Simulation summary

[r2SCAN-D4//ωB97X-D3(BJ)] gaseous Ni(CO)4, name: tetracarbonylnickel (remark: the ion is at best metastable): EA (adiabatic) = 0.49 eV
[HISS] C-type yttrium sesquioxide, Sc_Y, on the Y site with 6 O neighbours at a mean 2.28 Å, net spin 0 μB at charge 0 and 1 μB at charge -1 (remark: from an extrapolated curve; such values missed their lab check): E(q = -1, R_eq of q = 0) − E(q = -1, R_eq of q = -1) = 1.41 eV, Huang–Rhys S of the final charge state -1 after a vertical transition at the geometry of charge state 0 = 36